Computed values

formula; symmetry; system; functional; remark; result
LuScTa2Se8; Cm; -; DFT-PBE; -; calculated minimum direct band gap 0.735 eV
Ce2BiO2; I4/mmm; +1.5% biaxial strain in the (100) plane; DFT-PBEsol; doubtful; D(E) averaged from about 0.2 eV below to about 0.2 eV above EF 2.093 states/eV per atom